Simulation summary

HfZrO4 [I4_1/amd] by LDA -> ΔEf -3.97 eV atom⁻¹
Li3La [P4/mmm] by PBEsol -> ΔEf 0.30 eV atom⁻¹